## F-terminated α-Al2O3(0001) (10.2 F/nm²), ligand transfer F* + HI → I* + HF, which hands I to a top Al atom (originally bonded to 2 O and 2 F), 1.37 nm² cell
rev-vdW-DF2//r2SCAN+rVV10 results
remark: r2SCAN+rVV10 missed its lab check on barriers; a lower path may exist; a more strongly bound state lies off this path; the starting site has a lower form
overall barrier (largest rise from any state to a later one, desorption included): 0.52 eV

## amorphous HfO2 with 6.7×10¹⁴ F atoms/cm², ligand transfer F* + Al(C2H5)3 → C2H5* + AlF(C2H5)2, which hands C2H5 to a top Hf atom (originally bonded to 5 F and 1 O), 1.19 nm² cell
HSE06-D3(BJ)//r2SCAN+rVV10 results
remark: r2SCAN+rVV10 missed its lab check on barriers; a higher saddle may lie on the way; a lower path may exist; a more strongly bound state lies off this path; one patch of a glass that a learned potential made; the barrier may be largely the molecule's release from another site; the surface is metastable, as it has a lower form
overall barrier (largest rise from any state to a later one, desorption included): 1.95 eV

## LiF (100), ligand transfer F* + Si(CH3)4 → CH3* + SiF(CH3)3, which hands CH3 to a top Li atom (originally bonded to 5 F), 1.18 nm² cell
ωB97M-V//r2SCAN+rVV10 results
remark: r2SCAN+rVV10 missed its lab check on barriers; a lower path may exist; includes a rearrangement after desorption
overall barrier (largest rise from any state to a later one, desorption included): 2.93 eV

## Cl penetration into C49-TiSi2 through its Si-terminated (021) surface, axes a < c < b, 1.2 Cl atoms/nm², from its most stable site on the surface to that up to 2.37 Å deep
RPBE on rescaled rev-vdW-DF2 geometries results
remark: not checked against measurements; the real surface would probably be partly covered by its own adatoms; the saddle leads to a state with a displaced host atom
overall barrier (without zero-point energy): 6.66 eV